DFT results

According to r2SCAN, an O atom (bonded to 1 Ga and 2 Zn; 3.81 Å from the defect) at interstitial H (charge +1; as a hydroxyl; nearest metals Ga at 2.5 Å, In at 2.7 Å, In at 2.7 Å, In at 2.8 Å and Zn at 3.1 Å) in low-density a-InGaZnO4 (ρ = 5.53 g/cm³) (remark: such values missed their lab check; a learned potential made the glass) has a C_Q(¹⁷O) of 5.48 MHz and an asymmetry parameter η of the electric field gradient tensor of 0.30.
According to LAK on r²SCAN geometries, an O atom (bonded to 1 In, 1 Ga and 1 Zn; 3.99 Å from the defect) at interstitial H (charge +1; as a hydroxyl; nearest metals Zn at 2.5 Å, Zn at 2.5 Å, In at 2.5 Å, Ga at 2.8 Å and Ga at 2.8 Å) in amorphous In-Ga-Zn oxide (In:Ga:Zn = 4:2:3) (remark: such values missed their lab check; a learned potential made the glass) has a C_Q(¹⁷O) of 4.19 MHz.
At the HSE06 on r²SCAN geometries level, an O atom (bonded to 1 In, 2 Ga and 1 Zn; to 1 In, 1 Ga and 1 Zn without the defect; 3.85 Å from the defect) at an O vacancy (charge +2; the missing O was bonded to 1 In and 2 Ga; nearest metals Ga at 2.2 Å, In at 2.6 Å, Ga at 3.0 Å, Zn at 3.4 Å and In at 3.5 Å) in In-Ga-Zn oxide (amorphous, 1:3:2 metal atomic ratio) (remark: such values missed their lab check; a learned potential made the glass; includes a lasting rearrangement of the glass; the sign means little, as η is near 1) shows a C_Q(¹⁷O) of 2.29 MHz.
According to LAK on r²SCAN geometries, an O atom (bonded to 4 Zn; 3.99 Å from the defect) at interstitial H (charge -1; as a hydroxyl; nearest metals Zn at 2.4 Å, Zn at 2.4 Å, Zn at 2.6 Å, Zn at 2.6 Å and Zn at 3.3 Å) in a-Ga-Zn-O (cation ratio Ga:Zn = 1:5) (remark: such values missed their lab check; a learned potential made the glass; it may ionize in a larger cell; metals trap two of the electrons, and in HSE06 such forms are almost never as stable as charge +1; includes a lasting rearrangement of the glass) has a C_Q(¹⁷O) of 2.64 MHz.
At the r²SCAN with semicore states level, an O atom (bonded to 3 In at 2.08 to 2.22 Å) in am-In2O3 (defect-free, quenched sample 4) (remark: such values missed their lab check; a learned potential made the glass) shows a C_Q(¹⁷O) of 4.19 MHz.
According to r²SCAN with semicore states, an O atom (bonded to 4 In at 2.14 to 2.21 Å) in a-In-Ga-O (cation ratio In:Ga = 3:1) (defect-free, quenched sample 2) (remark: such values missed their lab check; a learned potential made the glass; the sign means little, as η is near 1) has a C_Q(¹⁷O) of 2.13 MHz.
According to LAK on r²SCAN geometries, an O atom (bonded to 4 In at 2.13 to 2.30 Å) in In-Ga-Zn oxide (amorphous, 4:1:1 metal atomic ratio) (defect-free, quenched sample 3) (remark: such values missed their lab check; a learned potential made the glass) has a C_Q(¹⁷O) of -2.26 MHz.
At the HSE06 on r²SCAN geometries level, an O atom (bonded to 1 In and 1 Ga; to 2 In and 1 Ga without the defect; 3.52 Å from the defect) at an O vacancy (charge 0; the missing O was bonded to 4 In; nearest metals In at 1.7 Å, In at 2.1 Å, In at 2.5 Å, In at 2.6 Å and Ga at 3.8 Å) in a-In-Ga-O (cation ratio In:Ga = 1:1) (remark: such values missed their lab check; a learned potential made the glass; includes a lasting rearrangement of the glass) shows a C_Q(¹⁷O) of -5.19 MHz.
According to r2SCAN, an O atom (bonded to 2 In and 2 Zn at 1.91 to 2.24 Å) in amorphous In-Ga-Zn oxide (In:Ga:Zn = 2:1:2) (defect-free, quenched sample 2) (remark: such values missed their lab check; a learned potential made the glass) has a C_Q(¹⁷O) of -2.72 MHz and an asymmetry parameter η of the electric field gradient tensor of 0.55.
At the LAK on r²SCAN geometries level, an O atom (bonded to 1 In, 1 Ga and 2 Zn; 3.00 Å from the defect) at an O vacancy (charge 0; the missing O was bonded to 1 Ga and 2 Zn; nearest metals Ga at 1.6 Å, Zn at 1.6 Å, Zn at 2.8 Å, Zn at 3.0 Å and Zn at 3.3 Å) in In-Ga-Zn oxide (amorphous, 2:1:1 metal atomic ratio) (remark: such values missed their lab check; a learned potential made the glass) shows a C_Q(¹⁷O) of 1.80 MHz.
At the HSE06 on r²SCAN geometries level, an O atom (bonded to 3 Ga at 1.87 to 2.03 Å) in a-In-Ga-O (cation ratio In:Ga = 1:5) (defect-free, quenched sample 1) (remark: such values missed their lab check; a learned potential made the glass) shows a C_Q(¹⁷O) of 6.45 MHz.
According to LAK on r²SCAN geometries, an O atom (bonded to 4 In; 3.62 Å from the defect) at an O vacancy (charge +2; the missing O was bonded to 2 In and 1 Ga; nearest metals Ga at 1.9 Å, In at 2.2 Å, In at 2.2 Å, In at 3.4 Å and In at 3.8 Å) in amorphous In-Ga-Zn oxide (In:Ga:Zn = 3:1:1) (remark: such values missed their lab check; a learned potential made the glass; includes a lasting rearrangement of the glass) has a C_Q(¹⁷O) of 2.59 MHz.
At the HSE06 on r²SCAN geometries level, an O atom (bonded to 1 In and 3 Zn; 3.22 Å from the defect) at an O vacancy (charge +2; the missing O was bonded to 1 In and 3 Zn; nearest metals In at 1.6 Å, Zn at 2.5 Å, Zn at 2.5 Å, Zn at 2.7 Å and Ga at 3.0 Å) in amorphous In-Ga-Zn oxide (In:Ga:Zn = 1:1:4) (remark: such values missed their lab check; a learned potential made the glass) shows a C_Q(¹⁷O) of -2.62 MHz.
At the HSE06 on r²SCAN geometries level, an O atom (bonded to 2 In and 1 Ga at 1.82 to 2.13 Å) in In-Ga-Zn oxide (amorphous, 3:1:2 metal atomic ratio) (defect-free, quenched sample 3) (remark: such values missed their lab check; a learned potential made the glass) shows a C_Q(¹⁷O) of 4.97 MHz.
According to HSE06 on r²SCAN geometries, an O atom (bonded to 1 In and 2 Ga; 3.50 Å from the defect) at an O vacancy holding one H (charge +1; as H on metal; the missing O was bonded to 1 In, 2 Ga and 1 Zn; nearest metals Ga at 1.8 Å, Ga at 2.1 Å, In at 2.2 Å, Zn at 2.4 Å and Zn at 3.6 Å) in In-Ga-Zn oxide (amorphous, 1:2:1 metal atomic ratio) (remark: such values missed their lab check; a learned potential made the glass) has a C_Q(¹⁷O) of 6.79 MHz.
According to r²SCAN with semicore states, an O atom (bonded to 2 Ga and 1 Zn at 1.86 to 2.02 Å) in In-Ga-Zn oxide (amorphous, 2:2:1 metal atomic ratio) (defect-free, quenched sample 5) (remark: such values missed their lab check; a learned potential made the glass) has a C_Q(¹⁷O) of 3.53 MHz.
At the r²SCAN with semicore states level, an O atom (bonded to 1 In and 3 Zn at 1.99 to 2.19 Å) in a-In-Zn-O (cation ratio In:Zn = 1:3) (defect-free, quenched sample 4) (remark: such values missed their lab check; a learned potential made the glass) shows a C_Q(¹⁷O) of 4.25 MHz.
At the LAK on r²SCAN geometries level, an O atom (bonded to 1 In and 3 Zn at 1.91 to 2.16 Å) in a-In-Zn-O (cation ratio In:Zn = 1:5) (defect-free, quenched sample 1) (remark: such values missed their lab check; a learned potential made the glass) shows a C_Q(¹⁷O) of 2.35 MHz.
According to LAK on r²SCAN geometries, an O atom (bonded to 1 Ga and 2 Zn; 2.88 Å from the defect) at an O vacancy holding one H (charge +1; as H on metal; the missing O was bonded to 2 Ga and 2 Zn; nearest metals Zn at 1.8 Å, Zn at 2.0 Å, Ga at 2.5 Å, Zn at 3.0 Å and Ga at 3.0 Å) in amorphous Ga-Zn oxide (Ga:Zn = 1:1) (remark: such values missed their lab check; a learned potential made the glass) has a C_Q(¹⁷O) of 4.74 MHz.
At the HSE06 on r²SCAN geometries level, an O atom (bonded to 2 In and 2 Zn; 2.92 Å from the defect) at interstitial H (charge -1; as H on metal; nearest metals In at 1.9 Å, In at 2.0 Å, In at 2.2 Å, Zn at 2.9 Å and In at 3.5 Å) in In-Ga-Zn oxide (amorphous, 5:1:6 metal atomic ratio) (remark: such values missed their lab check; a learned potential made the glass; usually not the lowest form at this charge; includes a lasting rearrangement of the glass) shows a C_Q(¹⁷O) of -1.42 MHz.
According to HSE06 on r²SCAN geometries, an O atom (bonded to 2 In and 2 Zn; 3.04 Å from the defect) at an O vacancy (charge +2; the missing O was bonded to 3 In; nearest metals In at 2.3 Å, In at 2.6 Å, In at 2.6 Å, Zn at 2.9 Å and In at 2.9 Å) in In-Ga-Zn oxide (amorphous, 5:1:3 metal atomic ratio) (remark: such values missed their lab check; a learned potential made the glass) has a C_Q(¹⁷O) of 3.53 MHz.
At the HSE06 on r²SCAN geometries level, an O atom (bonded to 3 In; 3.35 Å from the defect) at interstitial H (charge +1; as a hydroxyl; nearest metals In at 2.6 Å, In at 2.7 Å, In at 2.7 Å, Ga at 2.9 Å and In at 3.0 Å) in amorphous In-Ga-Zn oxide (In:Ga:Zn = 10:1:1) (remark: such values missed their lab check; a learned potential made the glass) shows a C_Q(¹⁷O) of 6.25 MHz.
According to HSE06 on r²SCAN geometries, an O atom (bonded to 3 In and 1 Zn; 3.84 Å from the defect) at interstitial H (charge +1; as a hydroxyl; nearest metals Zn at 2.5 Å, Zn at 2.6 Å, In at 2.6 Å, In at 2.6 Å and Zn at 2.8 Å) in a-In-Zn-O (cation ratio In:Zn = 1:2) (remark: such values missed their lab check; a learned potential made the glass) has a C_Q(¹⁷O) of 2.77 MHz.
According to LAK on r²SCAN geometries, an O atom (bonded to 1 Ga and 2 Zn; 3.73 Å from the defect) at interstitial H (charge +1; as a hydroxyl; nearest metals Zn at 2.3 Å, Ga at 2.4 Å, Zn at 2.6 Å, Zn at 2.8 Å and Ga at 3.1 Å) in a-Ga-Zn-O (cation ratio Ga:Zn = 2:1) (remark: such values missed their lab check; a learned potential made the glass) has a C_Q(¹⁷O) of 4.69 MHz.